Crystal  System  Method  Remark  +3/+1 trap level above the GaN valence band edge [eV]
N vacancy close to the GaN(0001)/Al2O3 interface  0.9 Å into the GaN from interface 2, the N face, (000-1), of GaN against Al2O3, at a site bonded to 1 Al + 3 Ga  r²SCAN  one site in one model; not converged with the cell's size; the same calculation in HSE06 missed its lab check  0.21